Computed values

[rev-vdW-DF2] Re-doped 2H-MoSe₂ monolayer (free-standing) with Re replacing Mo and a neighbouring adsorbed H atom (remark: the same atoms are lower as another defect; such values missed their lab check): transition level above valence band (0/-1) = 1.97 eV, transition level below conduction band (0/-1) = -0.47 eV, transition level relative to the vacuum level (0/-1) = -3.57 eV
[r²SCAN on r²SCAN+rVV10 geometries] bare TiO₂ anatase (101) surface, Hf atom (in Cl2Hf; bonded to 2 Cl, and to 4 O of the surface) of the adsorbed product of the step HfCl3* → HfCl2* + Cl* (earlier: HfCl4 dissociates at its bond to Cl), areal coverage of 0.86 per square nanometer (remark: the product may have lower forms): Bader charge of Hf (ground state) = 2.52 e, Bader charge of Hf (with the core hole, counting its charge) = 2.61 e, adsorbate's gain of Bader electrons with the core hole (which overstates the charge transfer) = 0.52
[r²SCAN+rVV10] adsorbed ZnCl₂ on bare amorphous InGaZnO₄, adsorbed without dissociation, 0.86/nm² (remark: one small patch, and a learned potential made the glass): deformation energy of the surface = 0.83 eV, deformation energy of the adsorbate = 1.97 eV, interaction energy of the deformed adsorbate and surface = -5.79 eV, nonlocal dispersion term of the adsorption energy = -0.38 eV, zero-point energy change on adsorption = 0.03 eV, highest harmonic wavenumber of the adsorbate = 381 cm-1
[r²SCAN] fcc Cu Σ3(111)[11̄0] symmetrical tilt grain boundary with F solute, 1 solute atom per 0.66 nm² (remark: only its sign was checked against measurements): Rice-Wang change in the work of separation per solute atom (negative if embrittling) (solute at its most stable site on either fracture surface) = -2.43 eV, change in the work of separation per area (solute at its most stable site on either fracture surface) = -0.59 J/m²
[RPBE ΔSCF on r²SCAN+rVV10 geometries] clean RuAl(110), I atom (bonded to 2 Ru of the surface) of reacted HI (split into I (on Ru) and H (on Ru)), areal coverage of 1.00 per square nanometer (remark: its lab check passed, but had no case like this; other products may be lower): core-level I 3d5/2 binding energy (from the Fermi level, calibrated to one measured line) = 619.57 eV
[r²SCAN] amorphous oxide with a metal composition of In:Ga:Zn = 2:2:1, O atom (bonded to 2 In and 1 Zn at 1.97 to 2.09 Å), melt-quench model no. 5, without defects (remark: such values missed their lab check; a learned potential made the glass): quadrupole coupling C_Q of ¹⁷O = 4.29 MHz, field-gradient asymmetry η = 0.31
[RPBE on r²SCAN+rVV10 geometries] one Y atom on free-standing monolayer 1H-MoS2 with two neighbouring S vacancies in the upper face (remark: not checked against measurements; the top is a crossing of two electronic states): barrier to pass through the sheet from where it lands (from above) = 5.09 eV, barrier to pass through the sheet from where it lands (from below) = 3.43 eV
[ωB97M-V//ωB97X-D3(BJ)] the gas-phase dissociation SnCpCl3⁻ → SnCpCl2⁻ (rearranged) + Cl (remark: not checked against measurements): dissociation energy at 0 K = 1.91 eV
[r²SCAN ΔSCF on r²SCAN+rVV10 geometries] bare Si(100) slab with p(2×2) dimer buckling, N atom (in C2H6N; bonded to 2 C, and to Si of the surface) of reacted Ta(NMe2)5 (split into C6H18N3Ta (on Si) and 2 × C2H6N (on Si)), areal coverage of 0.85 per square nanometer (remark: not checked against measurements; other products may be lower): core-level N 1s binding-energy shift (relative to N bonded to 2 C and Ta in gaseous Ta(NMe2)5, the mean over its unlike such atoms) = 0.57 eV, initial-state part of the N 1s shift (relative to N bonded to 2 C and Ta in gaseous Ta(NMe2)5, the mean over its unlike such atoms) = 1.80 eV, final-state (screening) part of the N 1s shift (relative to N bonded to 2 C and Ta in gaseous Ta(NMe2)5, the mean over its unlike such atoms) = -1.23 eV
[PBEsol on HSE06 geometries] hexagonal La2O3 (P-3m1), vacancy of La, charge -2, spin 1/2, about Cs symmetry, nucleus: La with 7 O at 2.33 to 2.78 Å, 2.78 Å from the atom with the most spin (remark: this charge is never the stable one; the state is in doubt): net spin on the atom (in its Voronoi cell) = -0.001 electrons
[RPBE//rev-vdW-DF2] CCC/Ir(111) (remark: the same calculation in rev-vdW-DF2 missed its lab check): formation energy (against CH4(g) and H2(g)) = 6.49 eV
[ωB97M-V//PBE0-D3(BJ)] gaseous IrBr4 (remark: a ground state's spin is unsure): ground-state spin multiplicity = 2
[HSE] an O vacancy with added 2 H near the interface of amorphous Al2O3 on amorphous SiO2, 1.2 Å into the amorphous Al2O3 from interface 1 (remark: one site in one model; a nearby site is lower; a lower state of another sort isn't counted; includes a wider rearrangement of the stack; a lower structure may be missing; the passivant doesn't stay bonded at the defect; an unsure charge correction; not checked against measurements): binding energy (positive if bound) relative to 2 free H atoms (Fermi level at the VBM of amorphous Al2O3) = 9.82 eV
[RPBE//rev-vdW-DF2] the reaction 1/2 Co2(CO)8(g) + 6 SiH2Cl2(g) → CoSi2(s) + 4 SiHCl3(g) + 4 CO(g) + 4 H2(g) (remark: this method missed its lab check, putting depositions too far uphill): electronic reaction energy = 1.38 eV, reaction free energy with each gas at 1 bar (200 °C) = -2.08 eV, reaction free energy with each gas at 1 bar (300 °C) = -2.71 eV, reaction free energy with each gas at 1 bar (400 °C) = -3.36 eV
[r²SCAN+rVV10] OH-terminated amorphous SiO₂ (4.1 OH nm⁻²), reaction Mo(CO)6 → Mo(CO)5* + CO, 1.45 nm² surface unit cell (remark: one patch of a glass that a learned potential made; the slab has a lower form): length of the new Mo-O bond in the product = 2.44 Å
[detailed balance with unit sticking on r²SCAN+rVV10//rev-vdW-DF2] atomic chlorine adsorbed on IrAl(110) exposing both Al and Ir atoms (remark: the same calculation in rev-vdW-DF2 missed its lab check on binding energies): log10 of the desorption rate constant in s⁻¹ (200 °C) = -21.6, log10 of the desorption rate constant in s⁻¹ (300 °C) = -15.4, log10 of the desorption rate constant in s⁻¹ (400 °C) = -11.0
[r²SCAN-D4//ωB97X-D3(BJ)] the gas-phase insertion TiI4 + SiH2 → Ti(SiH2I)I3 (remark: the same calculation in ωB97M-V missed its lab check on transition metals' reaction enthalpies): reaction enthalpy at 298 K = -165.6 kJ/mol
[r²SCAN with half a core hole] amorphous oxide with a metal composition of In:Ga:Zn = 3:1:2, O atom (neighbours Zn at 1.97 Å (which has 4 O), Zn at 2.02 Å (4 O), In at 2.08 Å (5 O), Zn at 2.10 Å (5 O); 2.47 Å from the defect) at an O vacancy (charge +2; the missing O was bonded to 2 In and 2 Zn; nearest metals Zn at 2.1 Å, In at 2.4 Å, In at 2.5 Å, Zn at 2.5 Å and In at 3.2 Å), broadened by 1 eV, energy scale aligned to the experimental peak of ZnO (remark: not checked against measurements; a learned potential made the glass): peak cross-section of the O K-edge absorption (1st of 5 peaks) = 1.02 Mb, peak cross-section of the O K-edge absorption (2nd of 5 peaks) = 0.83 Mb, peak cross-section of the O K-edge absorption (3rd of 5 peaks) = 0.81 Mb, peak cross-section of the O K-edge absorption (4th of 5 peaks) = 0.62 Mb, peak cross-section of the O K-edge absorption (5th of 5 peaks) = 0.62 Mb
[PBE0-D3(BJ)//ωB97X-D3(BJ)] the gas-phase dissociative ionization e⁻ + MoCl5 → MoCl4 + Cl⁺ + 2 e⁻ (remark: not checked against measurements): thermochemical threshold energy at 0 K = 14.83 eV
[HSE06-D3//r²SCAN+rVV10] hexafluorobutadiene adsorbed on bare InP(110), adsorbed without dissociation, 0.68/nm² (remark: the same calculation in r2SCAN+rVV10 missed its lab check): adsorption energy (negative if bound) = -1.15 eV
[RPBE-D3//r²SCAN+rVV10] acetylacetone (enol) adsorbed on hydroxylated monoclinic HfO2(-111), with 2.3 terminal OH, 2.3 bridging OH and 2.3 H2O per nm², coverage 0.76 per nm², intact (remark: not checked against measurements; at best metastable, as a reacted form is lower in r2SCAN+rVV10): adsorption energy (negative if bound) = -0.90 eV
[rev-vdW-DF2] atomic H adsorbed on Si-terminated C54-TiSi2(111) precovered with 15.4 Si per nm², 1.82 nm² cell (remark: this method missed its lab check on clean surfaces; the surface itself rearranges; the layer rearranges into a lower form than its reference; the layer is metastable): formation energy (against H2(g)) = -0.45 eV
[r²SCAN+rVV10] SiMe3(NEt2) adsorbed on bare θ-TaN(0001), ending in Ta, coverage 1.12 per nm², intact (remark: the surface is metastable, as it has a lower form; at best metastable, as a reacted form is lower in r2SCAN+rVV10): deformation energy of the surface = 0.15 eV, deformation energy of the adsorbate = 0.59 eV, interaction energy of the deformed adsorbate and surface = -1.84 eV, nonlocal dispersion term of the adsorption energy = -0.90 eV
[DD-RSH-CAM] magnesium aluminium oxide spinel (Fd3̄m), indium-for-magnesium substitution (remark: this method missed its lab check): highest stable charge = 1 e, lowest stable charge = -1 e